Calculated properties

DFT (r2SCAN) run on tetragonal Ag35La (P4/mmm, No. 123), (100) surface plane finished: specific surface energy = 0.98 J m-2
DFT (r2SCAN) run on triclinic AlGa2Ni3 (P1, No. 1), (106) surface plane, nonmagnetic calculation finished: specific surface energy = 1.76 J m-2
DFT (r2SCAN) run on tetragonal Ga2HgTi (P4/mmm, No. 123), (212) surface plane finished: specific surface energy = 0.91 J m-2
r²SCAN+rVV10 run on YIrTe4 (Pnma), (101) surface finished: specific surface energy = 0.59 J m-2
DFT (r2SCAN) run on CaSe (P63/mmc), (10-11) surface finished: specific surface energy = 0.78 J m-2
DFT (r2SCAN) run on La3Ga5SiO14 (P3), (2-1-11) surface finished: specific surface energy = 1.09 J m-2
DFT (r2SCAN) run on tetragonal SnOs4Hf2Si (P4/mmm, No. 123), (211) surface plane (remark: may be polar) finished: specific surface energy = 2.53 J m-2
DFT (r2SCAN) run on orthorhombic PdMg2O4 (Imma, No. 74), (110) surface plane finished: specific surface energy = 1.52 J m-2
DFT (r2SCAN) run on orthorhombic Sn3Ni5Li (Cmcm, No. 63), (100) surface plane, nonmagnetic calculation finished: specific surface energy = 0.96 J m-2
r²SCAN+rVV10 run on hexagonal Bi3PtSr5 (P6_3/mcm, No. 193), (0001) surface plane finished: specific surface energy = 0.68 J m-2
r²SCAN+rVV10 run on LiPtZn2 (Fm-3m), (110) surface finished: specific surface energy = 1.41 J m-2
DFT (r2SCAN) run on monoclinic Zr3Th2Sc5C4N6 (Cm, No. 8), (100) surface plane finished: specific surface energy = 0.63 J m-2
DFT (r2SCAN) run on tetragonal BeAg2SiSe4 (I-4, No. 82), (103) surface plane finished: specific surface energy = 0.45 J m-2
r²SCAN+rVV10 run on tetragonal YCsTe4 (P4/nbm, No. 125), (111) surface plane finished: specific surface energy = 0.44 J m-2
r²SCAN+U run on monoclinic beta-MoO3, (102) surface plane finished: specific surface energy = 0.30 J m-2
DFT (r2SCAN) run on Hg5Ga16Ge3As24 (Pmm2), (011) surface finished: specific surface energy = 0.74 J m-2
r²SCAN+rVV10 run on rhombohedral ThBi26Te11Se8S3 (R3, No. 146), (0001) surface plane finished: specific surface energy = 0.19 J m-2
DFT (r2SCAN) run on monoclinic Pd3NiSi4 (P2_1/m, No. 11), (016) surface plane, nonmagnetic calculation finished: specific surface energy = 1.40 J m-2
DFT (r2SCAN) run on monoclinic PdCd7Hg8O16 (P2_1/c, No. 14), (010) surface plane finished: specific surface energy = 0.55 J m-2
DFT (r2SCAN) run on tetragonal Pt8Re (I4/mmm, No. 139), (411) surface plane finished: specific surface energy = 1.89 J m-2
DFT (r2SCAN) run on YRh3 (R-3m), (10-14) surface finished: specific surface energy = 2.05 J m-2
DFT (r2SCAN) run on orthorhombic Y2C3O9 (Amm2, No. 38), (102) surface plane finished: specific surface energy = 0.53 J m-2
r²SCAN+rVV10 run on Y4C4Te (P-1), (11-1) surface finished: specific surface energy = 0.77 J m-2
r²SCAN+rVV10 run on SrLuMgGa2S6F (P312), (0001) surface (remark: may be polar) finished: specific surface energy = 0.82 J m-2
r²SCAN+rVV10 run on La2CdSe4 (I-42d), (213) surface (remark: perhaps lowered by a distortion) finished: specific surface energy = 0.65 J m-2
r²SCAN+rVV10 run on monoclinic Hf4Ge7MoF32 (Pm, No. 6), (101) surface plane finished: specific surface energy = 0.16 J m-2
r²SCAN+rVV10 run on tetragonal Hg2Ag2Zr15Sb (P4_2/m, No. 84), (100) surface plane finished: specific surface energy = 1.98 J m-2
DFT (r2SCAN) run on MgZn4S5 (P3m1), (11-20) surface finished: specific surface energy = 0.51 J m-2
DFT (r2SCAN) run on Be4SeS3 (Pmn21), (210) surface finished: specific surface energy = 0.59 J m-2
DFT (r2SCAN) run on orthorhombic Th3La5Ge6 (Amm2, No. 38), (102) surface plane finished: specific surface energy = 0.99 J m-2
DFT (r2SCAN) run on hexagonal CoMn2As3 (P6_3/mmc, No. 194), (10-13) surface plane finished: specific surface energy = 1.00 J m-2
DFT (r2SCAN) run on monoclinic TiHfO4 (P2/c, No. 13), (110) surface plane finished: specific surface energy = 1.40 J m-2